{"compound": "the gas-phase reaction Ti(N(CH3)2)4 + Si(NH2)4 → Ti(NHSi(NH2)3)(N(CH3)2)3 + HN(CH3)2", "system": "second reactant: a molecular model of an amino group; surface modeled: silicon nitride", "method": "PW6B95-D3(BJ)//ωB97X-D3(BJ)", "remark": "not checked against measurements; the new group bends back onto the metal, which a surface may not allow", "Δ_rH(298 K) [kJ/mol]": -14.0}